{"compound": "HfNi6Sc3Zr2", "space_group": "C2/m", "system": "+2% biaxial strain in the (001) plane", "method": "vdW-DF3-opt1", "density of states within about 0.4 eV of the Fermi level [states/eV per atom]": 0.888}
{"compound": "Ba3Ga4Si4Sr", "space_group": "P-6m2", "system": "-2.25% uniaxial strain along [0001], other dimensions held", "method": "r2SCAN", "density of states within about 0.4 eV of the Fermi level [states/eV per atom]": 0.400, "energy relative to the unstrained cell [meV/atom]": 3.834, "uniaxial stress, positive in tension [GPa]": -2.117}